{"formula": "BaMgAg2", "sg": "Pmmn", "xc": "DFT (r2SCAN)", "width of hyperbolic range [eV]": 0.00, "mean interband ε2 from 800 to 2500 nm": 25}
{"formula": "MgNiPd4Ga2", "sg": "P4/mmm", "xc": "DFT (r2SCAN)", "width of hyperbolic range [eV]": 0.00, "mean interband ε2 from 800 to 2500 nm": 57}